ZrHf3O (space group Pm-3m), S dopant on an O site (S_O), 1 of 8 replaced / DFT-PBEsol / density of states within about 0.4 eV of the Fermi level: 0.750 states/eV per atom
Mg15Sb (space group P-6m2) / mBEEF / density of states within about 0.4 eV of the Fermi level: 0.371 states/eV per atom
ordered Hf2BiAs0.5P0.5 (space group P-3m1), neutral Hf interstitial (Hf_i), calculated in a cell of 32 atoms / LAK / density of states within about 0.4 eV of the Fermi level: 0.331 states/eV per atom
Zr2VMnGe2 (space group P-4m2), Cr substituting for Mn, 1 in 4 / r²SCAN+rVV10 (remark: doubtful) / density of states within about 0.4 eV of the Fermi level: 0.470 states/eV per atom / spin polarisation near the Fermi level: -1.33 % / net spin moment of the cell: 4.597 μB / largest spin moment on one atom: 3.485 μB
Zn2Cu9Au3Ba6As10 (space group P2), well-separated dopants / SG4 / density of states within about 0.4 eV of the Fermi level: 0.319 states/eV per atom
tetragonal uranium palladium antimonide (UPdSb₂) (space group P4/nmm, No. 129), neutral antisite U on the Pd sublattice, 32 atoms per supercell / PBEsol+SOC / density of states within about 0.4 eV of the Fermi level: 1.538 states/eV per atom / net spin moment of the cell: 4.182 μB / largest spin moment on one atom: 2.287 μB / largest orbital moment on one atom, in size: 2.492 μB
Ru2VSi (space group P4/mmm), Ti dopant on a vanadium site (Ti_V), 1 of 8 replaced / DFT-r2SCAN (remark: doubtful) / density of states within about 0.4 eV of the Fermi level: 0.545 states/eV per atom / spin polarisation near the Fermi level: 70.49 % / net spin moment of the cell: 6.585 μB
Al3Ga3N5Sb (space group P3m1) / DFT-HSE06 / density of states within about 0.4 eV of the Fermi level: 0.065 states/eV per atom
Y6CoNiTe2 (space group Pm) / AM05 / density of states within about 0.4 eV of the Fermi level: 0.911 states/eV per atom
BaInBi4 (space group F-43m) / DFT-HSE06 / density of states within about 0.4 eV of the Fermi level: 0.396 states/eV per atom
B20 NiSi (space group P213), Rh substituting for Si, 1 in 16 / HISS / density of states within about 0.4 eV of the Fermi level: 0.200 states/eV per atom
Sn5InAu4 (space group C2/m), Ag dopant on an Au site (Ag_Au) (next to 2 In and 4 Sn), 1 of 20 replaced / DFT-PBEsol / density of states within about 0.4 eV of the Fermi level: 0.395 states/eV per atom
Sc2AsO (space group R-3m), Cl dopant on an O site (Cl_O), x_Cl = 25% / DFT-r2SCAN / density of states within about 0.4 eV of the Fermi level: 0.384 states/eV per atom
LaPd4Se2 (space group P42/mnm), Cl substituting for Se, 1 in 8 / DFT-PBEsol / density of states within about 0.4 eV of the Fermi level: 0.436 states/eV per atom
Sc5AsTe5 (space group C2/m) / DFT-HSE06 / density of states within about 0.4 eV of the Fermi level: 0.330 states/eV per atom
Mg3Sc3Rh2 (space group P-62m), neutral Sc vacancy, 24-atom cell / DFT-r2SCAN / density of states within about 0.4 eV of the Fermi level: 0.669 states/eV per atom
FeSc2S4 (space group I41/amd), Cd dopant on a Fe site (Cd_Fe), 1 of 4 replaced / rVV10 / density of states within about 0.4 eV of the Fermi level: 0.349 states/eV per atom / spin polarisation near the Fermi level: -94.55 % / net spin moment of the cell: 12.01 μB / largest spin moment on one atom: 3.195 μB
Ta2Si (space group I4/mcm), Pb dopant on a Si site (Pb_Si), 1 of 8 replaced / DFT-r2SCAN / density of states within about 0.4 eV of the Fermi level: 0.561 states/eV per atom
Zr5C3N2 (space group R-3m), neutral Zr vacancy (site 2 of 3), 40-atom cell / r²SCAN+SOC / density of states within about 0.4 eV of the Fermi level: 0.158 states/eV per atom
Ti2AlC MAX phase (space group P63/mmc), Pt substituting for Ti, 25% Pt / MN15-L / density of states within about 0.4 eV of the Fermi level: 0.458 states/eV per atom
NbTa2Sc3C6 (space group C2/m) / r²SCAN+SOC / density of states within about 0.4 eV of the Fermi level: 0.139 states/eV per atom
BiZrSc (space group I4/mmm), Ta dopant on a Zr site (Ta_Zr), 1 of 10 replaced / DFT-r2SCAN / density of states within about 0.4 eV of the Fermi level: 0.904 states/eV per atom
Al3Cu3Pt4 (space group P3m1), neutral vacancy on the Pt sublattice (V_Pt) (next to 4 Al and 4 Cu), calculated in a cell of 30 atoms / HLE17 / density of states within about 0.4 eV of the Fermi level: 0.328 states/eV per atom
Ga5As3Te3 (space group Pmm2) / vdW-DF2 / density of states within about 0.4 eV of the Fermi level: 0.078 states/eV per atom